First-principles data

When atomic O adsorbed on Mo(110) precovered with 9.1 O per nm² (1.75 nm² cell) is calculated with rev-vdW-DF2, the shortest O-Mo distance (adsorbate O, surface Mo) is 2.00 Å.